At the HSE06-D3(BJ)//r2SCAN+rVV10 level, the reaction H2O(g) → OH* + H* (dissociative adsorption) at two top atoms that surface each other across a trough (bare Si and bare Si) on otherwise H-covered Si(110) (1.25 nm² cell) (remark: not checked against measurements) shows a precursor-state adsorption energy before reaction (negative = bound) of -0.18 eV and an energy of the product relative to the separated reactants of -2.76 eV.
At the PBEsol level, polar orthorhombic (Pca21) Hf₀.₅Zr₀.₅O₂ with Yb on 12.5% of the cation sites and compensating vacancies on 3.12% of the O sites (stress-free, Hf₁₄Zr₁₄Yb₄O₆₂ SQS supercell, one configuration) shows a mean static dielectric constant at fixed strain of 25.7, a static relative permittivity εr along the long axis a at constant strain of 21.5, a strain-clamped static dielectric constant εbb of 25.7 and a static dielectric constant along the polar c axis at fixed strain of 29.8.